Formula  Symmetry  Method  N(E) within ~0.4 eV of EF [states/eV per atom]
Nb2W2S3Se5  P3m1  DFT-r2SCAN  0.349